Within DFT (r2SCAN), Fe3GeN [#115] is found to have a nearest neighbours (Fe–N) of 1.94 Å and a nearest neighbours (Fe–Ge) of 2.50 Å.